Na2TiF6 (P-31m); HSE06; median photon energy of the optical transitions: 11.42 eV
SrSe3 (P-421m); HSE06; median photon energy of the optical transitions: 5.276 eV